At the PBEsol+SOC level, Ag1 Ge2 Pd1 Y1 [I4̄m2, tetragonal] (remark: doubtful: it includes the strain energy of another functional's geometry) shows an energy of formation of -0.64 eV per atom.
At the mBEEF level, Cd1 Se7 Y4 [Cm, monoclinic] (remark: doubtful: it includes the strain energy of another functional's geometry) shows an energy of formation of -1.78 eV per atom.
According to r²SCAN, Hg1 In2 Te2 [P2₁/m, monoclinic] has an energy of formation of -0.27 eV per atom.
At the HSE level, W3NbC4 [Amm2] shows an energy of formation of -0.20 eV per atom.
According to GGA-PBEsol, Nb2 Zn1 [I4/mmm, tetragonal] has an energy of formation of 0.03 eV per atom.
At the rVV10 level, Hf4 S6 Se4 Ti1 [P3m1, trigonal] shows an energy of formation of -1.47 eV per atom.
At the r²SCAN level, ReIr3 [P63/mmc] shows an energy of formation of -0.14 eV per atom.
At the r²SCAN level, Cu1 Ru2 Ta1 [I4̄m2, tetragonal] shows an energy of formation of -0.05 eV per atom.